Calculated properties

wurtzite-structure AlN containing 4.17 at.% calcium and 4.17 at.% hafnium relative to total cations, zero stress, single Al44Ca2Hf2N48 SQS, lowest-energy unconstrained switching path found, 48 f.u. reversed by DFT (r2SCAN) (remark: not checked against measurements) -> activation barrier for ferroelectric switching 76.3 meV per formula unit
SiH2Cl(ads) → SiH2(ads) + Cl(ads) on tetragonal MoSi2(110) (Mo/Si termination) by rev-vdW-DF2 (remark: not checked against measurements) -> ΔEr (each adsorbed species calculated separately) -0.52 eV
β-Si3N4(0001) with 6.0 OH/nm² and 6.0 NH/nm², reaction O-H* + RuCpEt(CO)2 → O-Ru(C5H5)(CO)2* + C2H6 (RuCpEt(CO)2 = dicarbonyl(cyclopentadienyl)(ethyl)ruthenium), 1.50 nm² supercell, gas pressure 10 Pa by transition-state theory on optB88-vdW//r2SCAN+rVV10 (remark: r2SCAN+rVV10 missed its lab check on sticking probabilities; the slab has a lower form) -> Ea(from adsorbed state, 250 °C) in the Arrhenius rate law 1.18 eV, log10 of the forward rate constant from the adsorbed state (s⁻¹) at 250 °C 1.1, decadic logarithm of the reverse reaction rate constant, k in s⁻¹, at 250 °C -4.6, decadic logarithm of the reaction probability per incident molecule at 250 °C -9.6
gas-phase ligand-exchange intermediate (reactants TiCl4 + AlH(CH3)2, products TiHCl3 + Al(CH3)2Cl), singlet state, after bond formation but before bond cleavage by ωB97X-D3(BJ) -> Ti-Cl bond length (bond that breaks during the reaction) 2.37 Å, Mayer bond order (MBO) of the Ti–Cl bond cleaved during the reaction 0.71, Al-H bond length (bond that breaks during the reaction) 1.69 Å, Mayer bond order (MBO) of the Al–H bond cleaved during the reaction 0.41, Ti-H bond distance (bond that forms during the reaction) 1.83 Å, titanium-hydrogen bond order from Mayer analysis for the bond that the reaction forms 0.52
regular homopolar Si-Si bond near the Si4O5N2/Si(001) interface, 0.1 Å into the amorphous Si4O5N2 from interface 2, total charge 0, reaction: Si-Si + HF → Si-F + H-Si by HISS (remark: one path at one site in one model; the reactants have a lower arrangement; not checked against measurements) -> energy change from the isolated neutral site and gaseous HF to the initial state 0.32 eV
B-doped Σ13 (431)[-111] symmetric tilt grain boundary in bcc Mo, area per solute atom of 1.01 nm² by RPBE (remark: only its sign in r2SCAN was checked against measurements) -> Rice-Wang change in work of separation per solute atom, solute left in its as-cleaved position (negative if embrittling) 0.59 eV
TaNi3 [P21/m, #11], relaxed using the r2SCAN functional, a the shortest axis and c the longest by hybrid DFT (HSE06) -> vF (Fermi-surface average) 4.79 ×10⁵ m/s
Al-doped polar orthorhombic Hf0.5Zr0.5O2 (Pca2₁) with Al on 6.25% of cation sites and charge-compensating vacancies on 1.56% of O sites, on a (111) polar-phase template at +2% epitaxial strain, in its own energetically favored orientation, one Hf15Zr15Al2O63 quasirandom configuration by HSE06 on r2SCAN+rVV10 geometries (remark: not checked against measurements) -> ΔE vs. polar Pca21 film 0.0 meV per formula unit